Simulation summary

monoclinic Sr3Zn3SeTeS4 (C2) was studied in DFT (r2SCAN), where its heat of formation equals -1.4 eV per atom.
Within r2SCAN+D3(BJ), trigonal Zn2Al2S2Se3 (P-3m1) is found to have a heat of formation of -0.9 eV per atom.
MgHg4Zn3S8 (P3m1) was studied in hybrid DFT (HSE06), where its heat of formation equals -0.6 eV per atom.
trigonal SrCoInO6 (P-31c) was studied in DFT-PBEsol (remark: doubtful: two programs disagree under PBEsol), where its heat of formation equals -1.2 eV per atom.